Simulation summary

At the DFT-r2SCAN level, dissolved Zn in V2N (space group P-31m) (rich limits set by the pure elements or spontaneous vacancies, ignoring other compounds) (remark: this method missed its lab check; this route is in doubt) shows an equilibrium activation energy Q for diffusion via V vacancies in the V-rich limit, measured from its lowest-energy site of 5.22 eV and an activation energy for V-vacancy-mediated diffusion at equilibrium under N-rich conditions, referenced to the most stable site of 3.58 eV.